First-principles data

r2SCAN+rVV10 gives tetragonal CdRb2SiTe4 (I-42m) an atomic volume of 34.6 Å3/atom.
r2SCAN meta-GGA gives orthorhombic ZnLu2SrO5 (Immm) a D_calc of 8.31 g/cm^3, an E_compound − E_competing phases of 101 meV per atom and a cohesive energy Ec of 5.99 eV per atom.
r2SCAN meta-GGA predicts that rhombohedral Ni4SrO5 (R-3m) has a D_calc of 6.52 g/cm^3, an E_compound − E_competing phases of 144 meV per atom and a cohesive energy Ec of 4.85 eV per atom.
r2SCAN+rVV10 predicts that RbMn2CuSb2 (I4/mmm) has a D_calc of 4.99 g/cm^3, an E_compound − E_competing phases of 134 meV per atom and a cohesive energy Ec of 3.12 eV per atom.
r2SCAN+rVV10 gives LiAg2DyCl6 (R3) a D_calc of 4.27 g/cm^3 and an E_compound − E_competing phases of 26 meV per atom.
r2SCAN meta-GGA predicts that hexagonal VTiC2 (P6_3/mmc) (spin polarization neglected) has a D_calc of 5.38 g/cm^3, a cohesive energy Ec of 6.85 eV per atom and a density of states at the Fermi energy of 0.67 per eV per atom.
G₀W₀@r2SCAN predicts that scheelite-type ReAgO4 has a minimum direct G0W0 band gap (r2SCAN starting point) of 4.27 eV and a lowest direct bandgap relative to the fundamental bandgap (one-shot GW from r2SCAN) of 0.15 eV.
DFT (PBE) gives monoclinic TaAlO4 (P2/c) a calculated band-gap energy of 3.88 eV.
a study of an altermagnet's splitting in HSE06 (with r2SCAN+D4's k-mesh correction) predicts that monoclinic CuCl2 (C2/c) has a mean altermagnetic spin-splitting energy calculated with the HSE06 hybrid functional of 0.093 eV.
a study of an altermagnet's splitting in HSE06 (with PBE+U's k-mesh correction) predicts that orthorhombic GaFeF6 (Imma) has a mean altermagnetic spin-splitting energy calculated with the HSE06 hybrid functional of 0.024 eV.
r2SCAN meta-GGA predicts that rhombohedral CdKBr3 (R3c) has an atomic volume of 31.9 Å3/atom.
r2SCANh predicts that tetragonal SnAl2MgP4 (I-4) has a calculated band-gap energy of 2.24 eV.
r2SCAN meta-GGA predicts that tetragonal Al2W4VTa (P-4m2) has a total magnetic moment per atom of 0.00 Bohr magnetons per atom.
HSE06 hybrid DFT predicts that La2MgO4 (I4/mmm) has a calculated band-gap energy of 4.18 eV.
r2SCAN meta-GGA predicts that orthorhombic PtNiTa (Pmma) has an atomic volume of 14.6 Å3/atom.
r2SCAN+rVV10 gives monoclinic PdSi2O6 (C2/m) a total magnetic moment per atom of 0.00 Bohr magnetons per atom.
r2SCAN+rVV10 predicts that TaNbTe (P4/nmm) has an enthalpy of formation of -0.34 eV per atom.
mBJ gives orthorhombic PtNa2Se2 (Cmc2_1) a calculated offset of the smallest direct gap above Eg from the modified Becke–Johnson (mBJ) potential of 0.45 eV.
r2SCAN meta-GGA predicts that hexagonal Mo5Ni2Se13 (P-6m2) (remark: the magnetic order is undecided) has a maximum local magnetic moment of 0.41 μ_B, a saturation magnetization of 0.03 T, an abs(P(EF)) of 5 % and an energy advantage of parallel spin alignment over the best alternative arrangement of 0.0 meV per magnetic atom.
DFT (PBE) gives K2Mn2FeS4 (C222) an atomic volume of 22.0 Å3/atom.
DFT (PBE) predicts that cubic AlOsSi (P2_13) has an enthalpy of formation of -0.18 eV per atom.
r2SCAN meta-GGA gives tetragonal NdLiS2 (P4/nmm) an atomic volume of 23.6 Å3/atom.
r2SCAN+rVV10 gives trigonal IrThCl (P-3m1) a D_calc of 9.79 g/cm^3, an E_compound − E_competing phases of 108 meV per atom and a cohesive energy Ec of 6.62 eV per atom.
r2SCAN meta-GGA predicts that orthorhombic ZrAsTe (Pnma) has an enthalpy of formation of -0.83 eV per atom.
r2SCAN meta-GGA predicts that Zr6Ta2C7 (Fm-3m) has a total magnetic moment per atom of 0.00 Bohr magnetons per atom.
r2SCAN meta-GGA gives tetragonal Ni2LaAs2 (P4/nmm) a compression modulus of 124 GPa.
r2SCAN meta-GGA gives LiCrB4 (P6/mmm) a D_calc of 3.36 g/cm^3, a cohesive energy Ec of 5.26 eV per atom and a density of states at the Fermi energy of 0.12 per eV per atom.
r2SCAN meta-GGA gives hexagonal UO (P6_3/mmc) a D_calc of 14.18 g/cm^3, a cohesive energy Ec of 6.63 eV per atom and a density of states at the Fermi energy of 0.30 per eV per atom. Measurements on UO (NaCl type, Fm-3m) find a density of 14.1 g/cm³ (X-ray).
r2SCAN meta-GGA predicts that cubic Ca2SiO4 (Fd-3m) has a calculated Eg (direct) of 3.19 eV.
r2SCAN+U gives orthorhombic LaNiO3H (Pmc2_1) a calculated Eg (direct) of 3.70 eV.
r2SCAN meta-GGA gives rhombohedral NbPa3S4 (R-3m) a D_calc of 9.63 g/cm^3, an E_compound − E_competing phases of 122 meV per atom, a cohesive energy Ec of 6.16 eV per atom and a density of states at the Fermi energy of 1.31 per eV per atom.
r2SCAN meta-GGA gives Na3Mn2S4 (C2/c) a total magnetic moment per atom of 0.00 Bohr magnetons per atom.